r2SCAN run on La2MnZrS6 [P21/c] finished: occupation n_3p per S atom = 4.8, band center ε_3p − E_VBM of occupied S states = -2.63 eV